{"compound": "Ir₃TiHf₂", "space_group": "Immm", "method": "r2SCAN meta-GGA", "elastic stiffness C44 [GPa]": 106, "elastic stiffness C55 [GPa]": 51.0, "elastic stiffness C66 [GPa]": 118}